Computed values

Task: estimate the HSE06+D3 result for 1T-PtS2 (P-3m1) (+3% biaxial strain in the (10-10) plane, other dimensions held).
Answer: lowest zone-center optical phonon frequency (negative if imaginary) 311.4 cm^-1

Task: estimate the MACE-MPA-0 (machine-learned potential) result for ordered Sc0.2Ga0.8N (#119).
Answer: lowest zone-center optical phonon frequency (negative if imaginary) 99.66 cm^-1

Q: What does hybrid DFT (HSE06) give for Rb2CsNbO4 (I-42m)?
A: The lowest zone-center optical phonon frequency (negative if imaginary) is 48.69 cm^-1.

Task: estimate the MACE-MPA-0 (machine-learned potential) result for K2BaSnI6 (#146) (uniaxial [11-20] strain of +1.6%).
Answer: lowest zone-center optical phonon frequency (negative if imaginary) 28.39 cm^-1

Q: What does SevenNet-l3i5 (machine-learned potential) give for NbCr2C2 (#166) (uniaxial [1-100] strain of +0.75%)?
A: The lowest zone-center optical phonon frequency (negative if imaginary) is 141.0 cm^-1.

Task: estimate the optB88-vdW result for Ti2CuGe (#123) ((001) biaxial strain, ε = +1%).
Answer: lowest zone-center optical phonon frequency (negative if imaginary) 99.30 cm^-1

Q: What does rev-vdW-DF2 give for HfSnS2Se2 (#164)?
A: The lowest zone-center optical phonon frequency (negative if imaginary) is 25.72 cm^-1, the average κL at room temperature is 6.303 W/m·K, the in-plane (⊥ c) lattice thermal conductivity at room temperature is 9.011 W/m·K, the c-axis component of the lattice thermal conductivity tensor at room temperature is 0.885 W/m·K and the isotopically pure lattice thermal conductivity κ_pure at room temperature, averaged over x, y and z is 6.392 W/m·K.

Task: estimate the PET-OMat-S+D3(BJ) (machine-learned potential) result for CuTlI4 (#82).
Answer: lowest zone-center optical phonon frequency (negative if imaginary) 34.47 cm^-1